r2SCAN+U predicts that Fe7O18Ti5 [No. 1] has a Ti–O nearest-neighbor distance of 1.86 Å and a Fe–O nearest-neighbor distance of 1.94 Å.
r2SCAN predicts that H6IrK2Li [No. 164] has a Li NQCC (absolute value) of 0.305 MHz, a highest NQR transition frequency for Li of 0.152 MHz, an electric field gradient (EFG) V_zz at hydrogen nuclei of 1.13 ×10²¹ V/m², an asymmetry parameter η of the H EFG tensor of 0.12, a H NQCC (absolute value) of 0.078 MHz and a highest NQR transition frequency for H of 0.061 MHz.
r2SCAN gives Li3NaPa2Se6 [No. 12] an electric field gradient (EFG) V_zz at sodium nuclei of 0.25 ×10²¹ V/m², an asymmetry parameter η of the Na EFG tensor of 0.35, a Na NQCC (absolute value) of 0.618 MHz and a highest NQR transition frequency for Na of 0.315 MHz.
r2SCAN predicts that Ba3F2N5Ta2 [No. 139] has a ⟨V_Bader⟩(Ba) of 23.2 Å3, a ⟨V_Bader⟩(Ta) of 10.6 Å3, a ⟨V_Bader⟩(N) of 14.1 Å3 and a ⟨V_Bader⟩(F) of 16.5 Å3.
r2SCAN predicts that O9Se2V2 [No. 14] has a shear modulus G of 27.8 GPa, a Young's modulus of 69.2 GPa, a Poisson's ratio (μ) of 0.24, a ρ_calc of 3.85 g/cm^3, a bulk modulus of elasticity of 37.8 GPa and a universal elastic anisotropy index of 1.2.
r2SCAN gives Ag2Zn5Ga5 [C2/m] a free-carrier plasma energy without interband screening of 6.65 eV, a minimum principal-axis bare plasma energy ħω_p,min of 5.29 eV, a lowest plasmon energy of 12.68 eV, a −ε′/ε″ (633 nm) of 1.2, an opaque-surface solar absorptance α_sol of 18 % and a daylight transmittance of a 10 nm film of 12 %.
r2SCAN+rVV10 gives Br3ClRu [No. 63] a hole effective mass along [001] of 1.5 mₑ, a hole effective mass along the a axis of 11 mₑ and a hole effective mass along b of 19 mₑ.
r2SCAN gives ScPS [Pnma] an orbital-resolved DOS at E_F for Sc 3d (eV⁻¹ per Sc atom) of 0.036, an orbital-resolved DOS at E_F for P 3p (eV⁻¹ per P atom) of 0.041 and an orbital-resolved DOS at E_F for S 3p (eV⁻¹ per S atom) of 0.035.
r2SCAN predicts that BaSrCuGe2Si [Fmmm] has an ε′(633 nm) of 8.5 and an ε_2 at 633 nm of 16.
r2SCAN+U gives CoRhF6 [C2] a formation energy per atom of -1.97 eV/atom.
r2SCAN predicts that F9Ga2In [No. 150] has an In 5s orbital occupancy per atom of 0.4, an occupied In 5s band center relative to the valence band maximum of -4.29 eV, an In 5p orbital occupancy per atom of 0.5, an occupied In 5p band center relative to the valence band maximum of -2.49 eV, a Ga 4s orbital occupancy per atom of 0.4 and an occupied Ga 4s band center relative to the valence band maximum of -5.11 eV.
r2SCAN gives Ca2Ir3MnSi4 [No. 115] a DOS at the Fermi level (SOC included) of 0.45 per eV per atom and a cohesive energy with SOC of 5.33 eV/atom.